Calculated properties

According to r²SCAN with spin–orbit coupling, KIn3O2F6 [No. 164] has a r2SCAN gap with the coupling of 3.71 eV.